## cubic GeS2 in #205
r²SCAN+D3(BJ) results
density of states within about 0.4 eV of the Fermi level: 0.313 states/eV per atom
energy relative to the I-42d structure: 428.7 meV/atom

## TaNb3B4 in Cm
r2SCAN results
density of states within about 0.4 eV of the Fermi level: 0.227 states/eV per atom

## trigonal Al9CuMoW in #149
LDA results
density of states within about 0.4 eV of the Fermi level: 0.473 states/eV per atom

## hexagonal Ta3Te4 in #176
PBEsol results
density of states within about 0.4 eV of the Fermi level: 0.387 states/eV per atom
shear modulus (Hill average): 47.41 GPa
Young's modulus (Hill average): 116.8 GPa
elastic constant C11: 112.8 GPa
elastic constant C12: 36.19 GPa
elastic constant C13: 54.19 GPa

## Ruddlesden-Popper Fe2Sr3O6, under +1.5% shear between [001] and [110]
r2SCAN results
remark: not the ground state
density of states within about 0.4 eV of the Fermi level: 0.165 states/eV per atom
spin polarisation near the Fermi level: -50.40 %
largest spin moment on one atom: 3.730 μB
energy relative to the unstrained cell: 0.566 meV/atom
shear stress: 0.873 GPa

## Si4GeC3 in P-43m
LDA results
density of states within about 0.4 eV of the Fermi level: 0.180 states/eV per atom
energy of mixing from SiC and SiGe in the F-43m structure: 399.1 meV/atom

## monoclinic Sn4PtPd2 in #12
r²SCAN+SOC results
density of states within about 0.4 eV of the Fermi level: 0.339 states/eV per atom

## orthorhombic AlGa2HgY in #22
PBEsol results
density of states within about 0.4 eV of the Fermi level: 0.361 states/eV per atom
highest zone-centre vibration of the computed cell: 291.6 cm⁻¹

## BaSr3Ni4Si4 in I4mm
optPBE-vdW results
density of states within about 0.4 eV of the Fermi level: 0.708 states/eV per atom

## orthorhombic WCo2Si2 in #69
PBEsol results
density of states within about 0.4 eV of the Fermi level: 0.725 states/eV per atom

## monoclinic Ga2InPSb2 in #8
HSE06 results
density of states within about 0.4 eV of the Fermi level: 0.052 states/eV per atom

## monoclinic In3Y6PN2 in #12, using the Sc6In3PN2 cell parameters
HSE12s results
density of states within about 0.4 eV of the Fermi level: 0.337 states/eV per atom

## AlGaPN in I-4m2
optB88-vdW results
density of states within about 0.4 eV of the Fermi level: 0.345 states/eV per atom

## tetragonal Zr2Sc8CdMg in #139, (110) plane strained biaxially by +1.6%, remaining dimensions unchanged
r²SCAN+D3(BJ) results
density of states within about 0.4 eV of the Fermi level: 1.338 states/eV per atom
energy relative to the unstrained cell: 5.885 meV/atom
mean in-plane stress, positive in tension: 2.352 GPa

## trigonal Ga2AlPt9 in #164
HSE06 results
density of states within about 0.4 eV of the Fermi level: 0.477 states/eV per atom
highest zone-centre vibration of the computed cell: 228.9 cm⁻¹
energy of mixing from Pt3Al and Pt3Ga in the Pm-3m structure: 0.369 meV/atom

## Sr2Mg2CdAgSn4 in C222
PBEsol results
density of states within about 0.4 eV of the Fermi level: 0.291 states/eV per atom
shear modulus (Hill average): 20.18 GPa
Young's modulus (Hill average): 52.94 GPa
highest zone-centre vibration of the computed cell: 232.4 cm⁻¹
energy of mixing from SrMgAgSn2 and SrMgCdSn2 in the I-4m2 structure: -4.631 meV/atom
Poisson's ratio (Hill average): 0.311